* Ag3Sr5 [Fmmm], neutral strontium self-interstitial (Sr_i), 32-atom supercell: HSEsol near-Fermi-level density of states (DOS, window half-width ≈ 0.4 eV) 0.615 states/eV per atom
* Al2Ni3Pt4 [C2/m], platinum-site cobalt (Co_Pt) (next to 4 Al, 4 Ni and 4 Pt), 1 of 16 replaced: r2SCAN+rVV10 (remark: doubtful: the cells may be in different spin or electronic states, so their differences needn't come from the stated change) near-Fermi-level density of states (DOS, window half-width ≈ 0.4 eV) 0.710 states/eV per atom
* V5Ta5Si6 [Amm2], neutral tantalum vacancy defect (Va_Ta) (next to 5 Si, 6 Ta and 4 V), 32-atom supercell: optPBE-vdW near-Fermi-level density of states (DOS, window half-width ≈ 0.4 eV) 0.682 states/eV per atom
* antiperovskite Co3InN: N12 near-Fermi-level density of states (DOS, window half-width ≈ 0.4 eV) 0.815 states/eV per atom, degree of spin polarisation around E_F -38.18 %, maximum atom-resolved spin moment 0.845 Bohr magnetons
* CuCa3 [P4/mmm], calcium-site zirconium (Zr_Ca) (12-fold site), 1 of 24 replaced: HSE06 near-Fermi-level density of states (DOS, window half-width ≈ 0.4 eV) 0.820 states/eV per atom
* CaNi2Ga [P63/mmc], neutral Ni vacancy, 32-atom cell: PBEsol near-Fermi-level density of states (DOS, window half-width ≈ 0.4 eV) 0.607 states/eV per atom
* MnMoV2 [Fm-3m]: HSE06 near-Fermi-level density of states (DOS, window half-width ≈ 0.4 eV) 0.517 states/eV per atom
* MnV3Zr2 [R-3m], zirconium-site niobium (Nb_Zr), 1 of 8 replaced: mTASK near-Fermi-level density of states (DOS, window half-width ≈ 0.4 eV) 0.938 states/eV per atom
* Ir3NiSi2 [P-4m2]: optB86b-vdW near-Fermi-level density of states (DOS, window half-width ≈ 0.4 eV) 0.626 states/eV per atom
* NbWCN [Cm]: rMS-RPBEl near-Fermi-level density of states (DOS, window half-width ≈ 0.4 eV) 0.181 states/eV per atom
* CoFeMn2N4 [I-4]: HSE06 near-Fermi-level density of states (DOS, window half-width ≈ 0.4 eV) 0.377 states/eV per atom
* Ga5InN5As [Cm], neutral nitrogen vacancy defect (Vac_N) (site 1 of 5), 36-atom supercell: r2SCAN near-Fermi-level density of states (DOS, window half-width ≈ 0.4 eV) 0.103 states/eV per atom
* MnPdNi2 [P4/mmm], neutral Ni vacancy, 32-atom cell: PBEsol near-Fermi-level density of states (DOS, window half-width ≈ 0.4 eV) 1.186 states/eV per atom, degree of spin polarisation around E_F 8.21 %, total spin moment per cell 37.47 Bohr magnetons, maximum atom-resolved spin moment 3.468 Bohr magnetons
* Ga2Pt9Ta [P4/mmm], gallium-site cadmium (Cd_Ga), 1 of 8 replaced: r2SCAN near-Fermi-level density of states (DOS, window half-width ≈ 0.4 eV) 0.427 states/eV per atom
* Mo2V2S5Se3 [Pm]: r2SCAN+rVV10 near-Fermi-level density of states (DOS, window half-width ≈ 0.4 eV) 0.498 states/eV per atom
* Ti2Ni3Si4 [P-3m1]: PBEsol near-Fermi-level density of states (DOS, window half-width ≈ 0.4 eV) 0.430 states/eV per atom
* AlY3N [Pm-3m], aluminum-site germanium (Ge_Al), 1 of 7 replaced: HSE06 near-Fermi-level density of states (DOS, window half-width ≈ 0.4 eV) 0.359 states/eV per atom
* Pd8Al2Sb [C2/m]: SG4 near-Fermi-level density of states (DOS, window half-width ≈ 0.4 eV) 0.423 states/eV per atom
* Nb8TaTi2 [C2/m]: r2SCAN near-Fermi-level density of states (DOS, window half-width ≈ 0.4 eV) 1.417 states/eV per atom
* Zr2Ti3C5 [R-3m], neutral Zr vacancy, 40-atom cell: r2SCAN+SOC near-Fermi-level density of states (DOS, window half-width ≈ 0.4 eV) 0.263 states/eV per atom
* USiSe [I4/mmm], selenium-site bismuth (Bi_Se), 10% Bi doping: PBEsol near-Fermi-level density of states (DOS, window half-width ≈ 0.4 eV) 1.738 states/eV per atom, degree of spin polarisation around E_F 56.12 %, total spin moment per cell 14.62 Bohr magnetons, maximum atom-resolved spin moment 1.440 Bohr magnetons
* AgAu2Pd9 [P4/mmm], gold-site indium (In_Au), 12.5% In doping: PBEsol near-Fermi-level density of states (DOS, window half-width ≈ 0.4 eV) 1.153 states/eV per atom
* CuMn2S4 [Fd-3m], N substituting for S, 6.25% N: LDA near-Fermi-level density of states (DOS, window half-width ≈ 0.4 eV) 0.540 states/eV per atom, degree of spin polarisation around E_F -41.62 %, total spin moment per cell 19.93 Bohr magnetons, maximum atom-resolved spin moment 2.435 Bohr magnetons
* Hf2Pt9Sb [P4/mmm], Zr substituting for Hf, 1 in 4: LDA near-Fermi-level density of states (DOS, window half-width ≈ 0.4 eV) 0.409 states/eV per atom